First-principles data

| crystal | symmetry | case | method | remark | result |
|---|---|---|---|---|---|
| gallium arsenide | F$\bar{4}$3m, #216 | ordered substitutional alloy with Sc occupying 1/8 of the Ga sites, electrically neutral F$\bar{4}$3m cell of Ga$_{7}$ScAs$_{8}$, tensile test along [111], fully relaxed apart from the imposed strain | DFT-PBEsol | - | Cauchy stress at 1% tensile strain 0.96 GPa; Cauchy stress at 2.5% tensile strain 2.39 GPa; Cauchy stress at 5% tensile strain 4.71 GPa; Cauchy stress at 7.5% tensile strain 6.81 GPa; Cauchy stress at 10% tensile strain 8.63 GPa; Cauchy stress at 12.5% tensile strain 9.96 GPa |
| CaF2 | Fm-3m | fluorite-type structure, in tension along [111], other stresses relaxed | RPBE | - | Cauchy stress at 1% tensile strain 0.58 GPa; Cauchy stress at 2.5% tensile strain 1.35 GPa; Cauchy stress at 5% tensile strain 2.29 GPa; Cauchy stress at 7.5% tensile strain 2.85 GPa; Cauchy stress at 10% tensile strain 3.14 GPa |
| silicon carbide | P6$_{3}$mc, #186 | 4H polytype, uniaxial strain perpendicular to (11$\bar{2}$0), fixed lateral lattice parameters | DFT-r2SCAN | - | Cauchy stress at 1.2% tensile strain 6.10 GPa; Cauchy stress at 3% tensile strain 14.5 GPa; Cauchy stress at 6% tensile strain 26.6 GPa; Cauchy stress at 9% tensile strain 36.5 GPa; Cauchy stress at 12% tensile strain 44.3 GPa; Cauchy stress at 15% tensile strain 50.1 GPa |
| ceria | Fm$\bar{3}$m, #225 | CaF2 prototype, tensile axis ∥ [111], all other σ$_{ij}$ = 0 | DFT-PBEsol | - | Cauchy stress at 1% tensile strain 1.56 GPa; Cauchy stress at 2.5% tensile strain 3.75 GPa; Cauchy stress at 5% tensile strain 6.81 GPa; Cauchy stress at 7.5% tensile strain 9.17 GPa; Cauchy stress at 10% tensile strain 10.7 GPa; Cauchy stress at 12.5% tensile strain 11.7 GPa |
| Al2O3 | R-3c | corundum-type structure, in tension along [10-1-1], other stresses relaxed | DFT-PBEsol | - | Cauchy stress at 12.5% tensile strain 19.6 GPa |
| cobalt disilicide | Fm$\bar{3}$m, #225 | fluorite-type structure, in uniaxial strain normal to (110), lateral lattice held | DFT-r2SCAN | past the first instability in r2SCAN | Cauchy stress at 15% tensile strain 30.5 GPa; Cauchy stress at 18% tensile strain 32.1 GPa; Cauchy stress at 21% tensile strain 32.9 GPa; Cauchy stress at 24% tensile strain 33.0 GPa; Cauchy stress at 27% tensile strain 32.6 GPa; Cauchy stress at 30% tensile strain 31.9 GPa |
| tantalum | Im$\bar{3}$m, #229 | constant hydrostatic P = 8 GPa, tension ∥ [111], other σ$_{ij}$ relaxed, σ and ε referenced to the state under P alone | DFT-r2SCAN | - | Cauchy stress at 12.5% tensile strain 16.1 GPa; Cauchy stress at 15% tensile strain 19.3 GPa; Cauchy stress at 17.5% tensile strain 22.2 GPa; Cauchy stress at 20% tensile strain 25.1 GPa |
| aluminum | Fm$\bar{3}$m, #225 | constant hydrostatic P = 8 GPa, tension ∥ [111], other σ$_{ij}$ relaxed, σ and ε referenced to the state under P alone | DFT-PBEsol | - | Cauchy stress at 1% tensile strain 1.43 GPa; Cauchy stress at 2.5% tensile strain 3.41 GPa; Cauchy stress at 5% tensile strain 6.37 GPa; Cauchy stress at 7.5% tensile strain 8.99 GPa; Cauchy stress at 10% tensile strain 11.3 GPa; Cauchy stress at 12.5% tensile strain 13.2 GPa |